Crystal; Case; Method; Ga–O_carboxyl bond distance [Å]; Ga–N(amine) distance [Å]; Shortest Ga–OH2 bond length [Å]; Ga–H2O bond length (max) [Å]
[Ga(C5H10NO2S)(H2O)4]²⁺(aq); "octahedral, singlet, ligand bound by 1 amine N and 1 carboxyl O; ligand, in any protonation state: L-methioninate"; B3LYP-D4/C-PCM with no outer waters; 1.931; 2.042; 2.017; 2.039